DFT results

NaSnF<sub>2</sub>I (#11) by MS2 (remark: doubtful: it includes the strain energy of another functional's geometry) → E<sub>form</sub> -1.9 eV atom⁻¹